Simulation summary

Compound; Case; Functional; Remark; Quadrupole coupling C_Q of ¹⁷O [MHz]
amorphous Ga-Zn-O with Ga:Zn = 1:5; "O atom (bonded to 1 Ga and 3 Zn; 2.45 Å from the defect) at an O vacancy (charge +2; the missing O was bonded to 1 Ga and 2 Zn; nearest metals Ga at 2.4 Å, Zn at 2.7 Å, Zn at 2.7 Å, Zn at 2.7 Å and Zn at 2.8 Å)"; LAK on r2SCAN geometries; "such values missed their lab check; a learned potential made the glass"; -2.68